First-principles data

With HSE06, on the structure from r2SCAN+U, we obtain for iron(II) niobate (Pbcn, orthorhombic) an ion-clamped dielectric constant from the HSE06 hybrid functional of 5.65.
With HSE06, on the structure from r2SCAN+rVV10, we obtain for HgLiI<sub>3</sub> (Cmc2<sub>1</sub>, orthorhombic) an ion-clamped dielectric constant from the HSE06 hybrid functional of 4.56.
Measurements on Ga2O3 (C2/m) find an electronic permittivity of 3.57 (β). With HSE06, on the structure from r2SCAN, we obtain for beta-gallium oxide an ion-clamped dielectric constant from the HSE06 hybrid functional of 3.59.
With HSE06, on the structure from r2SCAN+rVV10, we obtain for Ga<sub>5</sub>As<sub>3</sub>Se<sub>3</sub> (Cm, monoclinic) an ion-clamped dielectric constant from the HSE06 hybrid functional of 8.71.
With HSE06, on the structure from r2SCAN, we obtain for Hf<sub>5</sub>K<sub>4</sub>O<sub>12</sub> (P-3m1, trigonal) an ion-clamped dielectric constant from the HSE06 hybrid functional of 3.49.